Computed values

hexagonal As3B2In (P6_3/m, #176) was studied in rVV10, where its ΔHf equals 0.45 eV per atom.
tetragonal AuBaGeZn2 (I4mm, #107) was studied in HSE06, where its ΔHf equals -0.47 eV per atom.
orthorhombic Ag5Pt5Sn2 (Pmmm, #47) was studied in PBEsol, where its ΔHf equals -0.13 eV per atom.
Sr3Ca3Zn2 (P2/m) was studied in r2SCAN, where its ΔHf equals -0.09 eV per atom.